Calculated properties

r²SCAN run on a-InGaZnO4 obtained at a quenching rate of 3 K ps⁻¹, O atom (bonded to 1 In, 1 Ga and 2 Zn; to 1 Ga and 2 Zn without the defect; 3.91 Å from the defect) at interstitial H (charge -1; as H on metal; nearest metals Zn at 1.7 Å, Ga at 1.8 Å, Ga at 3.0 Å, Zn at 3.3 Å and Ga at 3.3 Å) (remark: not checked against measurements; a learned potential made the glass; usually not the lowest form at this charge; includes a lasting rearrangement of the glass; without the cell's charged background, about 0.2 eV higher per unit of positive charge; with the core hole its sign may differ) finished: O 1s XPS binding energy shift (initial-state approximation) referenced to the mean of all O sites in the defect-free film = -0.30 eV, ΔEB(O 1s, initial state) with respect to the same site in the defect-free cell = -0.03 eV